DFT results

Task: estimate the PET-OMat-S (machine-learned potential) result for the (100) surface of HfTiSi2 [Pmn21] (3.7 Å film).
Answer: surface energy 1.89 J m⁻²

Task: estimate the RPBE result for a (101)-oriented surface of dizirconium silicide (Zr$_2$Si) [I4/mcm] (thickness t = 10.3 Å) (remark: doubtful: it includes the strain energy of another functional's geometry).
Answer: surface energy 1.81 J m⁻²

Q: What does LDA give for a (11$\bar{2}$0)-oriented surface of cadmium tin arsenide (CdSnAs$_2$) [R$\bar{3}$m] (thickness t = 4.0 Å) (remark: doubtful: it includes the strain energy of another functional's geometry)?
A: The surface energy is 0.48 J m⁻².

Experiment gives Sn (I41/amd) a mean surface energy of 0.685 J/m² (at the melting point).
Task: estimate the PBEsol result for a (100)-oriented surface of β-tin [I4$_1$/amd] (thickness t = 14.6 Å).
Answer: surface energy 0.56 J m⁻²

Task: estimate the PBE result for a (010)-oriented surface of beta-TaNO (thickness t = 10.1 Å).
Answer: surface energy 2.95 J m⁻²

Task: estimate the PBEsol result for a (010)-oriented surface of TaTiSi$_2$ [Pmc2$_1$] (thickness t = 10.0 Å).
Answer: surface energy 2.75 J m⁻²

Q: What does PBEsol give for a (10$\bar{1}$0)-oriented surface of lithium hexafluorohafnate (Li$_2$HfF$_6$) [P$\bar{3}$1m] (thickness t = 17.2 Å)?
A: The surface energy is 0.28 J m⁻².

Q: What does PBEsol give for a (001)-oriented surface of B1 scandium nitride (thickness t = 11.3 Å) (remark: doubtful: it includes the strain energy of another functional's geometry)?
A: The surface energy is 1.38 J m⁻².

Q: What does r2SCAN give for the (100) surface of WTi5C6 [C2/m] (19.2 Å film)?
A: The surface energy is 1.77 J m⁻².

Measurements on NbC (Fm-3m) find a mean surface energy of 2.35 J/m².
Task: estimate the RPBE result for a (001)-oriented surface of rock-salt niobium carbide (thickness t = 4.5 Å) (remark: doubtful: it includes the strain energy of another functional's geometry).
Answer: surface energy 1.34 J m⁻²

Task: estimate the PBE result for a (10$\bar{1}$0)-oriented surface of tungsten mononitride (WN) [P6$_3$mc] (thickness t = 7.5 Å).
Answer: surface energy 1.35 J m⁻²

Q: What does LDA give for a (11$\bar{2}$0)-oriented surface of CoAgAs$_2$ [P$\bar{3}$m1] (thickness t = 7.6 Å) (remark: doubtful: it includes the strain energy of another functional's geometry)?
A: The surface energy is 1.10 J m⁻².

Q: What does LDA give for a (110)-oriented surface of RhTaO$_4$ [I4$_1$md] (thickness t = 9.5 Å) (remark: doubtful: it includes the strain energy of another functional's geometry)?
A: The surface energy is 1.81 J m⁻².

Task: estimate the PET-OMAD-S (machine-learned potential) result for a (001)-oriented surface of ScAu$_2$ [I4/mmm] (thickness t = 17.6 Å).
Answer: surface energy 1.56 J m⁻²

Q: What does r2SCAN give for a (110)-oriented surface of zinc-blende magnesium selenide (thickness t = 6.3 Å)?
A: The surface energy is 0.57 J m⁻².

Q: What does PBE give for a (110)-oriented surface of TiMnGa$_2$ [Pmmm] (thickness t = 8.8 Å) (remark: doubtful: it includes the strain energy of another functional's geometry)?
A: The surface energy is 1.17 J m⁻².